Calculated properties

When intermetallic MoNiAu2(110) in P4mm (5.8 Å film) is calculated with r2SCAN+rVV10, the calculated band gap is 0.00 eV.
When a thin (010)-oriented layer of intermetallic Sc2PtPdGa4 (about 8 Å thick (on the ordered crystal's own axes), with Sn for the outermost Ga) is calculated with HSE06, the calculated band gap is 0.00 eV.
We ran HSE06 on HgSiO3 in R-3c and found that its calculated band gap is 2.79 eV.
We ran HSEsol on the (100) face of MgCdZn2O4 (magnesium cadmium zinc oxide) in I-4m2 (8.8 Å film) and found that its calculated band gap is 2.02 eV.
When intermetallic Sc6Ag5Sn(001) in Immm (21.7 Å film) is calculated with HSE06, the calculated band gap is 0.00 eV.
We ran HSE06 on Hf4O (hafnium oxide) in Fdd2 and found that its calculated band gap is 0.00 eV.
We ran GGA-PBEsol on a thin (110)-oriented layer of ThSe (thorium monoselenide) (about 10 Å thick, with Hf for the outermost Th) and found that its calculated band gap is 0.00 eV.
When the (11-20) face of NbMoN (niobium molybdenum nitride) in P3m1 (6.2 Å film) is calculated with GGA-PBEsol, the calculated band gap is 0.00 eV.
When intermetallic Ba8Ca in I4/mmm is calculated with HSE12s, the calculated band gap is 0.00 eV.
When CsUAuSe3 (cesium uranium gold selenide) in Cmcm is calculated with r2SCAN+SOC, the calculated band gap is 0.40 eV.
When ordered Sn1.5Si1.5N4 in Imm2 is calculated with HSE06, the calculated band gap is 2.87 eV.
We ran HSE06 on intermetallic Zr6MnSn2 in P-62m and found that its calculated band gap is 0.00 eV.
When Sr2Ag in C2/m is calculated with GGA-PBEsol, the calculated band gap is 0.00 eV.
We ran HSE06 on the (001) surface of Fe3Co2 in I4/mmm (21.1 Å film) and found that its calculated band gap is 0.00 eV.
When intermetallic LaPtGa2(100) in Cmcm (8.7 Å film) is calculated with optB88-vdW, the calculated band gap is 0.00 eV.
When intermetallic SrAg3Ga2(110) in C2/m (8.2 Å film) is calculated with r2SCAN+SOC, the calculated band gap is 0.00 eV.
We ran HSE12 on intermetallic TiTa(100) in Cmmm (4.6 Å film) and found that its calculated band gap is 0.00 eV.
When the (10-10) surface of Sc3O in R-3c (8.1 Å film) is calculated with LDA, the calculated band gap is 0.00 eV.
When intermetallic CaTi2InGa3 in Fmm2 is calculated with r²SCAN, the calculated band gap is 0.00 eV.
We ran HSE06 on the (100) surface of Rb4KI5 in I4/mmm (10.2 Å film) and found that its calculated band gap is 4.35 eV.
We ran HSE06 on Be2HgZnSe4 (beryllium mercury zinc selenide) in Cm and found that its calculated band gap is 1.43 eV.
When intermetallic Ni4Al(001) in I4/m (5.3 Å film) is calculated with HISS, the calculated band gap is 0.00 eV.
We ran HISS on a thin (110)-oriented layer of WRu2Si (tungsten ruthenium silicide) (about 8 Å thick (on the ordered crystal's own axes), with Co for the outermost Ru) and found that its calculated band gap is 0.00 eV.
When intermetallic Mg3Y3Au2Cu(10-10) in P-62m (13.0 Å film) is calculated with WC, the calculated band gap is 0.00 eV.
When the (100) surface of MgBi2 in C2/m (10.2 Å film) is calculated with HSE06, the calculated band gap is 0.00 eV.
When a thin (100)-oriented layer of intermetallic CaPt2Ga2 (about 8 Å thick (on the ordered crystal's own axes)) is calculated with vdW-DF3-opt2, the calculated band gap is 0.00 eV.
When intermetallic Sc3NiZn2(110) in P4/mmm (9.1 Å film) is calculated with BEEF-vdW, the calculated band gap is 0.00 eV.
When a thin (11-20)-oriented layer of PdSe2 (palladium diselenide) (about 8 Å thick) is calculated with GGA-PBEsol, the calculated band gap is 0.00 eV.
We ran HSE06 on the (101) face of LaNi4Si2 (lanthanum nickel silicide) in I4/mcm (5.1 Å film) and found that its calculated band gap is 0.00 eV.
When CeNiBi in F-43m is calculated with r²SCAN, the calculated band gap is 0.00 eV.
When the (100) face of CsCuSe (cesium copper selenide) in Cmcm (5.4 Å film) is calculated with HISS+SOC, the calculated band gap is 2.56 eV.
When TaMoN2 in P-3m1 is calculated with WC, the calculated band gap is 0.00 eV.